Simulation summary

At the HSE06 level, Ni substituting for Li (site 2 of 2) in hexagonal LiO (P63/mmc) (1 in 16) shows a calculated HOMO-LUMO gap of 2.181 eV, a net μ_spin per cell of 1 μB and a largest atomic spin magnetic moment of 1.083 μB.
According to HISS, substitutional Pr on the La site (PrLa) in pyrochlore Sn2La2O7 (1 in 8) has a calculated HOMO-LUMO gap of 4.833 eV, a net μ_spin per cell of 2 μB and a largest atomic spin magnetic moment of 1.890 μB.
At the LDA level, substitutional As on the S site (AsS) in NiRb2S2 (Immm) (6.25% As) shows a calculated HOMO-LUMO gap of 0.059 eV.
At the HSE06 level, a neutral F-site vacancy (v_{F}) in VSrNaF6 (P312) (27-atom cell) shows a calculated HOMO-LUMO gap of 0.292 eV, a net μ_spin per cell of 7 μB and a largest atomic spin magnetic moment of 2.299 μB.
According to r²SCAN0, ULi3O4 (I4/mmm) has a calculated HOMO-LUMO gap of 4.790 eV and a largest atomic spin magnetic moment of 1.098 μB.
According to HSE06, a neutral Cd vacancy in Cd4OF6 (P42/nmc) (44-atom cell) has a calculated HOMO-LUMO gap of 0.048 eV, a net μ_spin per cell of 2 μB and a largest atomic spin magnetic moment of 0.909 μB.
At the HSE06 level, substitutional Au on the Cd site (AuCd) in CdCN2 (R-3m) (1 in 8) shows a calculated HOMO-LUMO gap of 1.162 eV, a net μ_spin per cell of 1 μB and a largest atomic spin magnetic moment of 0.465 μB.
At the HSE06 level, substitutional Bi on the Te site (BiTe) in Zn3GeTe2F6 (C2) (12.5% Bi) shows a calculated HOMO-LUMO gap of 0.872 eV, a net μ_spin per cell of 1 μB and a largest atomic spin magnetic moment of 0.289 μB.